DFT results

compound & space group & system & theory & remark & strain normal to the (0001) plane [%] \\
\hline
trigonal Te & P3121 & -1% biaxial strain in the (0001) plane & PBE & - & 0.630 \\
InGaAs2 & R-3m & (0001) in-plane biaxial strain of +0.8% & PBE & - & -1.082 \\
Ti3Hf2C2N3 & R3m & (0001) in-plane biaxial strain of +2.4% & PBE & - & -1.270 \\
Ba2CrMnO6 & P-3m1 & (0001) in-plane biaxial strain of +1% & PBE & - & -0.229 \\
Sb2FeGaO6 & R3 & (0001) in-plane biaxial strain of -3% & PBE & - & 0.414 \\
LiBaAs & P-6m2 & (0001) in-plane biaxial strain of -1.2% & PBE & - & 0.379 \\
GeSi3 & P3m1 & (0001) in-plane biaxial strain of -1.2% & PBEsol & - & 0.419 \\
GaBP2 & R3m & (0001) in-plane biaxial strain of +1% & PBE & - & -0.325 \\
Zr6GaSn & P-6m2 & (0001) in-plane biaxial strain of -2% & PBE & - & 1.300 \\
3R-WS2 & - & (0001) in-plane biaxial strain of -1.5% & PBE+D3(BJ) & - & 0.752 \\
SrZrPt2Bi2 & R3m & +2.25% biaxial strain in the (0001) plane & PBEsol & - & -2.561 \\
TaCu & R-3m & +1.5% biaxial strain in the (0001) plane & PBEsol & - & -0.970 \\
MgHgS2 & R3m & -1.2% biaxial strain in the (0001) plane & PBEsol & - & 1.149 \\
CrNbS4 & P-6m2 & +2.4% biaxial strain in the (0001) plane & rVV10 & doubtful & -1.121 \\
CdZnO2 & P3m1 & -1% biaxial strain in the (0001) plane & PBEsol & - & 0.959 \\
YRu3Si2 & P6/mmm & (0001) in-plane biaxial strain of -2% & PBEsol & - & 2.331 \\